Crystal  Space group  Case  Functional  Remark  Result
monoclinic HfO2  -  Ni interstitial, charge -1, spin 1/2, about C1 symmetry, nucleus: Hf with 7 O at 2.06 to 2.32 Å and 1 Ni at 2.56 Å, 2.56 Å from the atom with the most spin  HSE06  this charge is never the stable one  site spin magnetisation (Voronoi-cell integration) 0.095 electrons; l = 0 projected spin population in the atom's PAW sphere 0.001 electrons; integrated p spin density inside the atomic PAW sphere 0.002 electrons; integrated d spin density inside the atomic PAW sphere 0.088 electrons
diamond cubic Si  No. 227  substitutional Sb paired with the C interstitial, charge 0, spin 1/2, about Cs symmetry, nucleus: C with 3 Si at 1.77 to 1.80 Å, part of the defect, 1.77 Å from the atom with the most spin  HSE06  -  site spin magnetisation (Voronoi-cell integration) 0.012 electrons; integrated p spin density inside the atomic PAW sphere 0.004 electrons
β-Si3N4  No. 176  P on the Si site paired with a N vacancy, charge -3, spin 1/2, on the N site with 3 Si at a mean 1.74 Å, about Cs symmetry, nucleus: Si with 4 N at 1.72 to 1.74 Å, 4.52 Å from the atom with the most spin, mean of 2 alike  PBEsol on HSE06 geometries  its atoms moved far from the named sites  site spin magnetisation (Voronoi-cell integration) 0.006 electrons
wurtzite GaN  P63mc  F on N's site next to a vacancy of Ga, charge 0, spin 1/2, about C1 symmetry, nucleus: F with 3 Ga at 2.06 to 2.11 Å, part of the defect, 3.62 Å from the atom with the most spin  PBEsol on HSE06 geometries  -  site spin magnetisation (Voronoi-cell integration) 0.000 electrons
ZrHfO4  No. 7  Al on the Hf site, polar orthorhombic phase, Hf and Zr in alternate (001) planes, charge 0, spin 1/2, about C1 symmetry, nucleus: Hf with 7 O at 2.04 to 2.27 Å, 3.73 Å from the atom with the most spin  HSE06  a lower, rearranged state exists  site spin magnetisation (Voronoi-cell integration) -0.001 electrons; integrated d spin density inside the atomic PAW sphere -0.001 electrons
zinc-blende SiGe  -  C interstitial, an ordered alloy, charge -1, spin 1/2, about Cs symmetry, nucleus: C with 2 Si at 1.78 Å and 1 Ge at 1.88 Å, part of the defect, 1.88 Å from the atom with the most spin  PBEsol on HSE06 geometries  -  site spin magnetisation (Voronoi-cell integration) 0.014 electrons
4H-SiC  P63mc  interstitial Si, 4H polytype, charge +3, spin 1/2, about C3v symmetry, nucleus: Si with 3 C at 1.83 Å and 6 Si at 2.36 to 2.37 Å, part of the defect and with the most spin  DD-PBE0 on HSE06 geometries  this charge is never the stable one  site spin magnetisation (Voronoi-cell integration) 0.332 electrons
monoclinic ZrO2  -  Ti on the Zr site, charge +2, spin 1, about C1 symmetry, nucleus: O with 3 Zr at 2.06 to 2.14 Å, 4.99 Å from the atom with the most spin  r2SCAN on HSE06 geometries  a lower, rearranged state exists  site spin magnetisation (Voronoi-cell integration) 0.054 electrons
zircon (ZrSiO4)  -  Si vacancy, charge -3, spin 1/2, about Cs symmetry, nucleus: Zr with 8 O at 2.06 to 2.27 Å, 2.06 Å from the atom with the most spin  HSE06  this charge is never the stable one  site spin magnetisation (Voronoi-cell integration) -0.006 electrons; l = 0 projected spin population in the atom's PAW sphere -0.001 electrons; integrated p spin density inside the atomic PAW sphere 0.001 electrons; integrated d spin density inside the atomic PAW sphere -0.006 electrons; f-electron spin density integrated over the atomic PAW sphere 0.001 electrons
alpha-Al2O3  No. 167  La on the Al site, charge +2, spin 1, about C1 symmetry, nucleus: La with 10 O at 2.13 to 3.02 Å, part of the defect, 4.14 Å from the atom with the most spin  DD-PBE0 on HSE06 geometries  -  site spin magnetisation (Voronoi-cell integration) 0.044 electrons
β-Ga2O3  No. 12  C on the O site, charge +3, spin 1/2, on the O site with 3 Ga at a mean 1.91 Å, about C1 symmetry, nucleus: C with 2 O at 1.37 to 1.40 Å and 1 Ga at 2.01 Å, part of the defect and with the most spin  r2SCAN on HSE06 geometries  this charge is never the stable one  site spin magnetisation (Voronoi-cell integration) 0.650 electrons
zinc-blende InP  F-43m  vacancy of In, charge -2, spin 1/2, about C3v symmetry, nucleus: In with 4 P at 2.56 Å, 6.36 Å from the atom with the most spin, mean of 3 alike  PBEsol on HSE06 geometries  -  site spin magnetisation (Voronoi-cell integration) 0.006 electrons